Computed values

As₄Ca₅P₄ (space group C2/m), (010) surface plane, 6.0 Å film by DFT (PBEsol) → specific surface energy 0.67 J m-2